DFT results

[rev-vdW-DF2] the reaction SiCl4* → SiCl3* + Cl* on Si-terminated hexagonal MoSi2(10-11): breaking Si-Cl bond distance at the TS = 2.24 angstrom, absolute value of the transition-state imaginary frequency, frozen slab = 80 cm-1, net adsorbate charge at the transition state from Bader analysis = -0.32 e, ZPE(TS) − ZPE(reactant state) = -0.03 eV
[rev-vdW-DF2] dissociation of adsorbed SiClN(CH3)2 into adsorbed SiN(CH3)2 and an adsorbed Cl atom on Si-terminated IrSi(011) (axes b < a < c): breaking Si-Cl bond distance at the TS = 2.51 angstrom, absolute value of the transition-state imaginary frequency, frozen slab = 90 cm-1, net adsorbate charge at the transition state from Bader analysis = -0.12 e, ZPE(TS) − ZPE(reactant state) = -0.03 eV
[rev-vdW-DF2] Cl loss from cyclic CH(SiCl3)CHCHCHCH* to cyclic CH(SiCl2)CHCHCHCH* and adsorbed Cl on Si-terminated CoSi2(111): breaking Si-Cl bond distance at the TS = 2.32 angstrom, absolute value of the transition-state imaginary frequency, frozen slab = 107 cm-1, net adsorbate charge at the transition state from Bader analysis = -0.18 e, ZPE(TS) − ZPE(reactant state) = -0.03 eV
[rev-vdW-DF2] elementary step SiCl3N(CH3)2* + * → SiCl2N(CH3)2* + Cl* on tetragonal WSi2(112) with Si termination: breaking Si-Cl bond distance at the TS = 2.15 angstrom, absolute value of the transition-state imaginary frequency, frozen slab = 106 cm-1, net adsorbate charge at the transition state from Bader analysis = -0.40 e, ZPE(TS) − ZPE(reactant state) = -0.03 eV
[rev-vdW-DF2] elementary step SiClF2* + * → SiF2* + Cl* on C54-TiSi2(111) with Si termination (remark: the saddle has no imaginary mode on a rigid slab): breaking Si-Cl bond distance at the TS = 3.82 angstrom, net adsorbate charge at the transition state from Bader analysis = -0.88 e, ZPE(TS) − ZPE(reactant state) = -0.02 eV
[rev-vdW-DF2] reaction cyclo[CH(SiCl2)CHCHCHCH]* → cyclo[CH(SiCl)CHCHCHCH]* + Cl* on Si-terminated ZrSi2(021) (axes c < a < b): breaking Si-Cl bond distance at the TS = 2.64 angstrom, absolute value of the transition-state imaginary frequency, frozen slab = 97 cm-1, net adsorbate charge at the transition state from Bader analysis = -0.67 e, ZPE(TS) − ZPE(reactant state) = 0.00 eV
[rev-vdW-DF2] SiCl2CH3* → SiClCH3* + Cl* on Ni/Si-terminated NiSi(111): breaking Si-Cl bond distance at the TS = 2.98 angstrom, absolute value of the transition-state imaginary frequency, frozen slab = 60 cm-1, net adsorbate charge at the transition state from Bader analysis = -0.33 e, ZPE(TS) − ZPE(reactant state) = -0.03 eV
[rev-vdW-DF2] reaction cyclo[CH(SiCl2)CHCHCHCH]* → cyclo[CH(SiCl)CHCHCHCH]* + Cl* on Si-terminated TiSi(210) (axes b < c < a): breaking Si-Cl bond distance at the TS = 3.01 angstrom, absolute value of the transition-state imaginary frequency, frozen slab = 61 cm-1, net adsorbate charge at the transition state from Bader analysis = -0.93 e, ZPE(TS) − ZPE(reactant state) = -0.01 eV